According to GGA-PBEsol, BaSrZrTiO6 (F-43m, #216) has a volume of 13.3 Å³/atom.

According to HSE06 hybrid DFT, the (010) face of Ge5STe4 (Cm, #8) (t_film = 8.1 Å) has an ionization energy of 4.85 eV.

According to PET-MAD-S 1.6 (machine-learned potential), Ag9Ga2Sn (P-3m1, #164) has a bulk modulus of 75 GPa.

According to DFT-LDA, an isolated sheet of Sb4Se3S3 has a formation energy of -0.23 eV/atom.

At the PW91 level, the (10-10) face of wurtzite indium(III) nitride (t_film = 9.3 Å) shows an ionization energy of 5.13 eV.

At the HSE06@PBE level, the (11-20) face of Al3As2Sb (P3m1, #156) (t_film = 4.1 Å) shows an electron affinity of 3.42 eV.

According to r2SCAN meta-GGA, CuCo2S4 (Fd-3m) has a lattice constant a of 9.425 Å. When it is measured, a = 9.482 Å (spinel).

According to r2SCAN meta-GGA, S substituting for Sb in KCdSb (P4/nmm, #129) (1 of 8 replaced) has a lattice constant a of 4.881 Å, a lattice constant c of 8.062 Å, a mean distance from the doped site to its 4 nearest neighbours of 2.892 Å and a change in volume per atom of -0.452 %.

According to DFT-LDA, the (001) surface of orthorhombic PtSi (Pnma) (6.0 Å film) has a density of states within about 0.2 eV of the Fermi level of 0.547 states/eV per atom.

According to PET-MAD-S 1.6 (machine-learned potential), the (100) surface of BaCu2As2 (I4/mmm) (4.2 Å film) has a surface energy of 0.82 J/m2.

According to GGA-PBE, a neutral Si vacancy in niobium disilicide (NbSi2) (P3212, #153) (supercell size: 27 atoms, chemical potential limit: Si-rich) has a formation energy of 2.56 eV.

At the HSE06 hybrid DFT level, a sheet of AlBN2 shows an ionization energy of 6.25 eV.

At the PBE+D3(BJ) level, an isolated sheet of Sb2Se2Te (R3m, #160) (layer count 3) (remark: doubtful) shows an ionization energy of 4.30 eV.

According to GGA-PBE, Ba substituting for Rb in rubidium chloride (RbCl) (R-3m, #166) (12.5% Ba doping, +1% biaxial strain in the (111) plane) has a lattice constant a of 5.713 Å.

According to AM05, the (11-20) face of aluminium oxide (Al2O3) (R3m, #160) (t_film = 9.0 Å) has a calculated band gap of 3.34 eV. When bulk Al2O3 (α, R-3c) is measured, the band gap is 8.8 eV (300 K).

According to DFT-LDA, ThSc3 (Pm-3m, #221) has a volume of 24.2 Å³/atom.